Calculated properties

LaMn2Pt3 (Cmmm); r2SCAN meta-GGA; net magnetic moment μ: 0.0 μ_B/atom
Ca5Mg2Rh9B2 (P-6m2); r2SCAN meta-GGA; net magnetic moment μ: 0.0 μ_B/atom
CuFe3Sb2O8 (R-3m); r2SCAN meta-GGA; net magnetic moment μ: 0.0 μ_B/atom
LiZr2Tl (P4/mmm); r2SCAN meta-GGA; net magnetic moment μ: 0.0 μ_B/atom
NaFeSe2 (C2/c); r2SCAN meta-GGA; net magnetic moment μ: 0.0 μ_B/atom
CeZrSb (I4/mmm); r2SCAN meta-GGA; net magnetic moment μ: 0.0 μ_B/atom
Ca3Sc2C7 (I4/mmm); r2SCAN meta-GGA; net magnetic moment μ: 0.0 μ_B/atom
Ni2PdCl6 (P21/m); r2SCAN+rVV10; net magnetic moment μ: 0.0 μ_B/atom
Ir5Si3 (Cmcm); r2SCAN meta-GGA; net magnetic moment μ: 0.0 μ_B/atom
UC2Te (C2/m); r2SCAN meta-GGA; net magnetic moment μ: 0.0 μ_B/atom
Tl2PbBr4 (I-42d); r2SCAN+rVV10; net magnetic moment μ: 0.0 μ_B/atom
LaMgPTe (P63mc); r2SCAN meta-GGA; net magnetic moment μ: 0.0 μ_B/atom
OsInGa2 (P-421m); r2SCAN meta-GGA; net magnetic moment μ: 0.0 μ_B/atom
Ti5Nb8 (I4/m); DFT (PBE); net magnetic moment μ: 0.0 μ_B/atom
SrCa2SnS4 (P2/m); DFT (PBEsol); net magnetic moment μ: 0.0 μ_B/atom
Cs2PtO2 (Immm); r2SCAN+rVV10; net magnetic moment μ: 0.0 μ_B/atom